Calculated properties

* C4H4S2 (space group P21): r2SCAN+rVV10 enthalpy of formation 0.2 eV atom⁻¹
* Ni6In2BiSb (space group P-6m2): optPBE-vdW atomic volume 17 Å³ per atom
* U (space group Cmcm): SCAN DOS within ~0.2 eV of EF 1.847 states/eV per atom, average band velocity magnitude at EF 3.211 10⁵ m/s
* La2PdAs2 (space group P63/mmc), +2% biaxial strain in the (0001) plane: PET-OMAD-S (machine-learned potential) ΔE vs. the undeformed cell 7.520 meV atom⁻¹, avg. in-plane stress (+ = tension) 2.412 GPa
* Cd5ZnSTe5 (space group Pmm2): PET-OMat-S (machine-learned potential) (remark: without LO-TO splitting) highest optical phonon frequency at Γ 225 cm⁻¹
* Sn3Cd3Se5Te (space group P4mm): r2SCAN enthalpy of formation -0.5 eV atom⁻¹
* Si2PN3 (space group P21), on the lattice of Ge2PN3: revTPSS hole effective mass (harmonic mean over directions) 0.739 mₑ, median energy of optical transitions 5.452 eV
* Nb3Co8Ag (space group P3m1), at 12 GPa: PBEsol atomic volume 12 Å³ per atom
* Sr3Pb5O8 (space group I4mm): TASK average electron effective mass 0.84 mₑ
* ordered Ba3Si0.5Ge0.5O (space group I-42m): HSE06 calculated band gap 0.4 eV
* Mo2ReSnS8 (space group Pmm2), Pmm2 configuration, 57% heteroatomic pairs: HSE06+D3(BJ) calculated band gap 0.0 eV
* Hf4Fe3Pt (space group P4/mmm): PBEsol+SOC DOS within ~0.2 eV of EF 0.569 states/eV per atom